Simulation summary

According to r2SCAN meta-GGA, V_O defect in the interface region of HfO$_2$ on Ge(001) (0.4 Å into the amorphous HfO2 from interface 1, the upper (001) face of Ge against HfO2, at a site bonded to 2 Ge + 1 Hf) (remark: one site in one model; one charge is only metastable; a nearby site is lower; a lower state of another sort isn't counted; includes a wider rearrangement of the stack; a lower structure may be missing; a broken-symmetry spin state; the same calculation in HSE06 missed its lab check) has a thermodynamic transition level ε(+2/0) relative to the Ge valence band maximum of -0.29 eV.
According to HISS, a normal Ge-Ge bond near the interface between nitrided GeO$_2$ and Ge(001) (a-GeO$_2$ side, 0.1 Å from interface 2, local coordination 3 Ge + 1 O) (remark: one site in one model; a metastable level in HSE06; not converged with the cell's size; the same calculation in HSE06 missed its lab check) has a thermodynamic transition level ε(-1/-2) relative to the Ge valence band maximum of 0.70 eV.